compound	space group	case	theory	remark	result
monoclinic Cu₂CdSiTe₃Se	Cm	-	B3LYP	-	computed band gap 1.51 eV
trigonal TlSnGaF₆	P3	-	LDA	doubtful: it includes the strain energy of another functional's geometry	heat of formation -2.45 eV per atom
cubic MoCo₂	Fd3̄m	-	SevenNet-0 (machine-learned potential)	-	atomic volume 12.2 Å³/atom
rhombohedral magnesium cyanamide	R3̄m	-	rVV10	-	atomic volume 11.1 Å³/atom
cubic YSn₃Sb₄	Pm3̄m	-	PBEsol	-	atomic volume 28.9 Å³/atom
cubic MgCa₃O₄	P4̄3m	-	SCAN	-	computed band gap 3.29 eV
monoclinic Tl₂BiAsTe₄	P2/m	-	PBEsol	-	lattice parameter along the a axis 7.599 Å; b 4.362 Å; unit-cell parameter c 8.050 Å; theoretical density 7.880 g/cm3; average nearest-neighbour interatomic distance 3.054 Å; interaxial angle β in the conventional cell 108.1 °
cubic LaYRuPd	F4̄3m	-	OFR2	-	density of states N(E) averaged over approximately EF ± 0.2 eV 0.580 states/eV per atom; mean Fermi speed 3.717 10⁵ m/s
rhombohedral Zr₃VC₂N₂	R3̄m	-	PBEsol+DMFT	not the ground state	maximum long-time d-shell magnetic moment in the paramagnetic phase 1.760 Bohr magnetons; largest equal-time local magnetic moment of any d shell 2.279 Bohr magnetons; effective mass enhancement 3.509
trigonal MgCdHg₄Te₆	P3m1	-	HSEsol	-	computed minimum direct band gap 0.315 eV
monoclinic zirconium trisulfide	P2₁/m	uniaxial strain ∥ [100]: +0.75%	MACE-MPA-0+D3(BJ) (machine-learned potential)	-	atomic volume 20.9 Å³/atom
ε-tricobalt nitride	-	uniaxial strain ∥ [0001]: -0.75%	rMGGAC	-	density of states N(E) averaged over approximately EF ± 0.2 eV 0.830 states/eV per atom; spin polarisation in the vicinity of the Fermi level -71.03 %; largest local magnetic moment (spin contribution) 1.392 Bohr magnetons
trigonal NbWTiC₃	P3m1	cell parameters taken from NbWSiC₃	r²SCAN	-	wavenumber of the lowest-lying optical phonon at the Brillouin zone centre (negative if imaginary) 63.18 cm⁻¹
scheelite-type scandium vanadate	-	-	HSE06	-	wavenumber of the lowest-lying optical phonon at the Brillouin zone centre (negative if imaginary) 183.5 cm⁻¹
rhombohedral V₆Mo	R3̄	under biaxial strain of -1.5% in the (0001) plane	HSE06	-	computed band gap 0.00 eV
trigonal SnGeC₆	P3m1	-	MS1	doubtful: it includes the strain energy of another functional's geometry	heat of formation 1.32 eV per atom